Calculated properties

compound	space group	functional	result
C14H10FNO2	P-1	r²SCAN+rVV10	field gradient Vzz (N) -10.0 ×10²¹ V/m²; field gradient's asymmetry (N) 0.28; quadrupole coupling size (N) 4.95 MHz; highest NQR line (N) 4.06 MHz; field gradient Vzz (F) 27.2 ×10²¹ V/m²; field gradient's asymmetry (F) 0.12
AgCuZrTe3	C2/m	r²SCAN+rVV10	field gradient Vzz (Zr) -3.32 ×10²¹ V/m²; field gradient's asymmetry (Zr) 0.02; quadrupole coupling size (Zr) 14.1 MHz; highest NQR line (Zr) 4.23 MHz
Sr2Au7Sn	P-4m2	r2SCAN	field gradient Vzz (Sr) 4.14 ×10²¹ V/m²; field gradient's asymmetry (Sr) 0.19; quadrupole coupling size (Sr) 30.5 MHz; highest NQR line (Sr) 5.07 MHz; field gradient Vzz (Sn) -14.3 ×10²¹ V/m²; field gradient's asymmetry (Sn) 0.00
NbCo2Pd	P4/mmm	r2SCAN	field gradient Vzz (Nb) 0.11 ×10²¹ V/m²; field gradient's asymmetry (Nb) 0.00; quadrupole coupling size (Nb) 0.840 MHz; highest NQR line (Nb) 0.140 MHz; field gradient Vzz (Co) -0.62 ×10²¹ V/m²; field gradient's asymmetry (Co) 0.44
RbLaW2O8	C2/m	r2SCAN	field gradient Vzz (Rb) -3.43 ×10²¹ V/m²; field gradient's asymmetry (Rb) 0.97; quadrupole coupling size (Rb) 11.1 MHz; highest NQR line (Rb) 6.34 MHz; field gradient Vzz (La) 5.09 ×10²¹ V/m²; field gradient's asymmetry (La) 0.96
FeNiPd4	Cmmm	r2SCAN	field gradient Vzz (Fe) -1.69 ×10²¹ V/m²; field gradient's asymmetry (Fe) 0.17; field gradient Vzz (Ni) -3.12 ×10²¹ V/m²; field gradient's asymmetry (Ni) 0.23; quadrupole coupling size (Ni) 12.2 MHz; highest NQR line (Ni) 6.17 MHz
BaTi2P2O	P4/mmm	r2SCAN	field gradient Vzz (Ba) -2.56 ×10²¹ V/m²; field gradient's asymmetry (Ba) 0.00; quadrupole coupling size (Ba) 14.6 MHz; highest NQR line (Ba) 7.29 MHz; field gradient Vzz (Ti) 7.03 ×10²¹ V/m²; field gradient's asymmetry (Ti) 0.08
Zn3(PO4)2	P2_1/c	r2SCAN	field gradient Vzz (P) -1.13 ×10²¹ V/m²; field gradient's asymmetry (P) 0.51
Cs2Hg2NpSe5	P2/c	r²SCAN+rVV10	field gradient Vzz (Cs) -7.38 ×10²¹ V/m²; field gradient's asymmetry (Cs) 0.95; quadrupole coupling size (Cs) 0.612 MHz; highest NQR line (Cs) 0.118 MHz
VNi6Cu	P-6m2	r2SCAN	field gradient Vzz (V) -0.73 ×10²¹ V/m²; field gradient's asymmetry (V) 0.07; quadrupole coupling size (V) 0.918 MHz; highest NQR line (V) 0.197 MHz; field gradient Vzz (Cu) 0.71 ×10²¹ V/m²; field gradient's asymmetry (Cu) 0.15
AgZn3Ga3	P6_3/m	r2SCAN	field gradient Vzz (Ag) -0.89 ×10²¹ V/m²; field gradient's asymmetry (Ag) 0.00; field gradient Vzz (Zn) 3.64 ×10²¹ V/m²; field gradient's asymmetry (Zn) 0.17; quadrupole coupling size (Zn) 10.7 MHz; highest NQR line (Zn) 3.20 MHz
YPt3Ga3	R-3	r2SCAN	field gradient Vzz (Y) 2.28 ×10²¹ V/m²; field gradient's asymmetry (Y) 0.00; field gradient Vzz (Ga) 7.61 ×10²¹ V/m²; field gradient's asymmetry (Ga) 0.29; quadrupole coupling size (Ga) 31.5 MHz; highest NQR line (Ga) 16.0 MHz